Calculations on orthorhombic ordered Rb0.5K0.5Sr0.75Ca0.25Bi in Fmm2, #42 (with the lattice vectors of Rb2K2Sr3CaSb4) with r2SCAN yield a static dielectric constant of 13. With PBEsol, we obtain for trigonal BaTiAs2O8 in P-3, #147 a static dielectric constant of 20. With PBEsol, we obtain for trigonal CsK2Cl3 in P-3m1, #164 a static dielectric constant of 6. Calculations on monoclinic Rb2GaScO4 in P2/m, #10 (with the lattice vectors of K2GaScO4) with r2SCAN+D3(BJ) yield a static dielectric constant of 13. With r2SCAN, we obtain for Zn4TaNbN6 in Cm a static dielectric constant of 13. Calculations on monoclinic K2NaAu3C6 in C2/m, #12 with PBEsol yield a static dielectric constant of 9. Calculations on tetragonal Lu2VAsO8 in I-4m2, #119 with r2SCAN yield a static dielectric constant of 10. With PBEsol, we obtain for monoclinic Y2C3N6 in C2/m, #12 (biaxially strained by +2.4% in the (001) plane) a static dielectric constant of 12.